Calculated properties

diffusive transport of tungsten in the bulk of ruthenium; rev-vdW-DF2 (remark: the same calculation in r2SCAN missed its lab check); vacancy-mediated migration barrier of substitutional W on Ru sites, as an W–vacancy pair: 2.39 eV